## Ga2Se2S (Cm)
PBEsol+D3(BJ) results
remark: doubtful: it includes the strain energy of another functional's geometry
formation energy from the elements: -0.60 eV per atom

## TiHfC2 (R-3m)
r²SCAN results
ρ_0 × λ (∥ c): 23.87 10⁻¹⁶ Ω m²